CoIrMnW (Pmmm) was studied in r2SCAN, where its tungsten 5d occupation number per atom equals 5.0, its W 5d-band center vs. EF (occupied states) equals -3.39 eV, its manganese 3d occupation number per atom equals 5.7, its Mn 3d-band center vs. EF (occupied states) equals -2.69 eV, its cobalt 3d occupation number per atom equals 7.8 and its Co 3d-band center vs. EF (occupied states) equals -2.50 eV.
Within r2SCAN+rVV10, C16H17IO3 (P-1) is found to have a carbon 2p occupation number per atom of 2.8, a band center ε_2p − E_VBM of occupied C states of -5.05 eV, a hydrogen 1s occupation number per atom of 0.7, a band center ε_1s − E_VBM of occupied H states of -5.56 eV, an oxygen 2p occupation number per atom of 4.4 and a band center ε_2p − E_VBM of occupied O states of -4.07 eV.
AcH2I3 (C2/m) was studied in r2SCAN+rVV10, where its actinium 6d occupation number per atom equals 1.7, its actinium 5f occupation number per atom equals 0.5, its band center ε_5f − E_VBM of occupied Ac states equals -1.86 eV, its hydrogen 1s occupation number per atom equals 1.0, its band center ε_1s − E_VBM of occupied H states equals -4.41 eV and its iodine 5p occupation number per atom equals 5.3.
Br5Cs2OPa (I4mm) was studied in r2SCAN+rVV10, where its cesium 5p occupation number per atom equals 6.0, its band center ε_5p − E_VBM of occupied Cs states equals -6.51 eV, its protactinium 6d occupation number per atom equals 1.9, its band center ε_6d − E_VBM of occupied Pa states equals -2.22 eV, its protactinium 5f occupation number per atom equals 1.6 and its band center ε_5f − E_VBM of occupied Pa states equals -1.14 eV.
Within r2SCAN, Bi2GePd3 (Cmc21) is found to have a bismuth 6s occupation number per atom of 1.8, a Bi 6s-band center vs. EF (occupied states) of -11.10 eV, a bismuth 6p occupation number per atom of 3.1 and a Bi 6p-band center vs. EF (occupied states) of -3.37 eV.
Cl4InK (Pnna) was studied in r2SCAN+rVV10, where its potassium 3p occupation number per atom equals 6.0, its band center ε_3p − E_VBM of occupied K states equals -10.85 eV, its indium 5s occupation number per atom equals 0.8, its band center ε_5s − E_VBM of occupied In states equals -5.77 eV, its indium 5p occupation number per atom equals 1.4 and its chlorine 3p occupation number per atom equals 5.5.
Within r2SCAN, InLaO6Te (P-31c) is found to have an indium 5p occupation number per atom of 0.7, a band center ε_5p − E_VBM of occupied In states of -2.89 eV, a tellurium 5s occupation number per atom of 0.7, a band center ε_5s − E_VBM of occupied Te states of -8.71 eV, a tellurium 5p occupation number per atom of 1.2 and a band center ε_5p − E_VBM of occupied Te states of -4.73 eV.
Within r2SCAN+rVV10, C26H30N2NiO4P2S4 (P-1) is found to have a nitrogen 2p occupation number per atom of 3.5, a band center ε_2p − E_VBM of occupied N states of -5.48 eV, a hydrogen 1s occupation number per atom of 0.7, a band center ε_1s − E_VBM of occupied H states of -6.46 eV, a nickel 3d occupation number per atom of 8.4 and a band center ε_3d − E_VBM of occupied Ni states of -1.94 eV.
Within r2SCAN, Ge4InNi2Sc4 (C2/m) is found to have an indium 5p occupation number per atom of 2.3, an In 5p-band center vs. EF (occupied states) of -3.55 eV, a germanium 4s occupation number per atom of 1.4, a Ge 4s-band center vs. EF (occupied states) of -9.17 eV, a germanium 4p occupation number per atom of 3.2 and a Ge 4p-band center vs. EF (occupied states) of -3.24 eV.
Within r2SCAN, Ge3Ir4La2Sc (P-4m2) is found to have an iridium 5d occupation number per atom of 8.1, an Ir 5d-band center vs. EF (occupied states) of -2.88 eV, a germanium 4s occupation number per atom of 1.4, a Ge 4s-band center vs. EF (occupied states) of -9.46 eV, a germanium 4p occupation number per atom of 2.9 and a Ge 4p-band center vs. EF (occupied states) of -3.84 eV.
Within r2SCAN, MoPd2Si3 (Pmc21) is found to have a molybdenum 4d occupation number per atom of 5.7, a Mo 4d-band center vs. EF (occupied states) of -2.94 eV, a palladium 4d occupation number per atom of 9.2, a Pd 4d-band center vs. EF (occupied states) of -4.34 eV, a silicon 3p occupation number per atom of 2.7 and a Si 3p-band center vs. EF (occupied states) of -4.12 eV.
Within r2SCAN, Sc2Pt4GaAl (P4/mmm) is found to have a gallium 4p occupation number per atom of 2.4, a Ga 4p-band center vs. EF (occupied states) of -4.07 eV, an aluminum 3p occupation number per atom of 2.4 and an Al 3p-band center vs. EF (occupied states) of -4.18 eV.
Within r2SCAN, AgPd3Zn (C2/m) is found to have a palladium 4d occupation number per atom of 9.5, a Pd 4d-band center vs. EF (occupied states) of -2.42 eV, a silver 4d occupation number per atom of 9.8, an Ag 4d-band center vs. EF (occupied states) of -4.35 eV, a zinc 3d occupation number per atom of 10 and a Zn 3d-band center vs. EF (occupied states) of -7.07 eV.
Within r2SCAN+rVV10, LaTe8Tl4Y3 (R-3m) is found to have a thallium 6s occupation number per atom of 1.9, a band center ε_6s − E_VBM of occupied Tl states of -5.32 eV, a thallium 6p occupation number per atom of 1.0, a lanthanum 5d occupation number per atom of 1.9, a lanthanum 4f occupation number per atom of 0.2 and a band center ε_4f − E_VBM of occupied La states of -1.82 eV.
Within r2SCAN+U, InK3Np2O9 (P-3m1) is found to have a potassium 3p occupation number per atom of 6.0, a band center ε_3p − E_VBM of occupied K states of -11.54 eV, an indium 5s occupation number per atom of 0.6, a band center ε_5s − E_VBM of occupied In states of -5.45 eV, an indium 5p occupation number per atom of 0.7 and a band center ε_5p − E_VBM of occupied In states of -3.13 eV.
magnesium indium sulfide (P-1) was studied in r2SCAN+rVV10, where its indium 5s occupation number per atom equals 0.9, its band center ε_5s − E_VBM of occupied In states equals -5.97 eV, its indium 5p occupation number per atom equals 1.5, its sulfur 3p occupation number per atom equals 4.8 and its band center ε_3p − E_VBM of occupied S states equals -1.86 eV.